Calculated properties

Within DFT-PBEsol, LiAgFeTe2 [C2/m] (remark: not the ground state) is found to have an E_form of 0.1 eV per atom.

monoclinic ordered Mo0.5W0.5S1.5Se0.5 [Pm, #6] was studied in r2SCAN+rVV10 (remark: doubtful: it includes the strain energy of another functional's geometry), where its E_form equals -0.9 eV per atom.

Within PET-OMat-S (machine-learned potential), cubic Pb4SiIBr3 [P-43m, #215] is found to have an E_form of -0.2 eV per atom.

Within PET-OMAD-S (machine-learned potential), hexagonal Mo3SnTe8 [P-6m2, #187] (remark: doubtful: it includes the strain energy of another functional's geometry) is found to have an E_form of -0.2 eV per atom.

Within DFT-PBE, monoclinic ordered Ge0.25Si0.75O2 [C2/m, #12] is found to have an E_form of -2.3 eV per atom.

HfZr3O8 [Pmm2] was studied in DFT-PBE, where its E_form equals -3.4 eV per atom.

Within DFT-PBE, tetragonal WTeS6 [P4/mmm, #123] (remark: doubtful: it includes the strain energy of another functional's geometry) is found to have an E_form of 0.4 eV per atom.

Within DFT (r2SCAN), hexagonal K6MnO4 [P63mc, #186] (remark: doubtful: it includes the strain energy of another functional's geometry) is found to have an E_form of -1.4 eV per atom.

Within DFT-PBEsol, Sn2Si3CGe4 [Imm2] is found to have an E_form of 0.3 eV per atom.

Within DFT (r2SCAN), orthorhombic NbMoV2O8 [Pmmm, #47] (remark: doubtful: it includes the strain energy of another functional's geometry) is found to have an E_form of -2.6 eV per atom.

trigonal ordered Hg0.5Cd0.5S [P3m1, #156] was studied in DFT-PBE (remark: doubtful), where its E_form equals -0.4 eV per atom.

δ-Pd2Al3 [P-3m1, #164] was studied in LAK (remark: doubtful: it includes the strain energy of another functional's geometry), where its E_form equals -0.7 eV per atom.

Ti3AlC [Pm-3m] was studied in PET-OMat-S (machine-learned potential), where its E_form equals -0.6 eV per atom.

Within rev-vdW-DF2, monoclinic YAl3B2N6 [Cm, #8] is found to have an E_form of -1.0 eV per atom.

Within revPBE, a sheet of BiSb3S6 (remark: doubtful: it includes the strain energy of another functional's geometry) is found to have an E_form of -0.2 eV per atom.

trigonal Hf2MoCN2 [P-3m1, #164] was studied in SevenNet-0 (machine-learned potential), where its E_form equals -1.0 eV per atom.

Within DFT-PBE, trigonal PdCuIn [P3m1, #156] is found to have an E_form of -0.3 eV per atom.

Within DFT-PBEsol, orthorhombic TiTa [Pmmn, #59] is found to have an E_form of 0.1 eV per atom.

cubic MoTl6 [Fm-3m, #225] was studied in DFT-PBEsol, where its E_form equals 0.5 eV per atom.

Within DFT-PBE, trigonal Hf2TiO6 [P-3m1, #164] (remark: doubtful: it includes the strain energy of another functional's geometry) is found to have an E_form of -3.2 eV per atom.

Within DFT (r2SCAN), orthorhombic titanium orthosilicate [Cmmm, #65] (remark: doubtful: it includes the strain energy of another functional's geometry) is found to have an E_form of -3.0 eV per atom.

tetragonal Zr4CoHg [I422, #97] was studied in rev-vdW-DF2 (remark: doubtful: it includes the strain energy of another functional's geometry), where its E_form equals -0.1 eV per atom.

rhombohedral InAu2PbSn2 [R3m, #160] was studied in MACE-MPA-0 (machine-learned potential), where its E_form equals -0.1 eV per atom.

MnZnTiO4 [P4122] was studied in PBE+U, where its E_form equals -2.6 eV per atom.